Compound & Space group & Functional & Result \\
\hline
Co$_4$V$_2$Si$_3$Ge & Amm2 & r2SCAN & mean distance from Ge to its 5 nearest neighbours 2.285 Å \\
Co$_3$SiGe$_3$ & Cm & r2SCAN & mean distance from Ge to its 5 nearest neighbours 2.416 Å; mean distance from Si to its 5 nearest neighbours 2.357 Å \\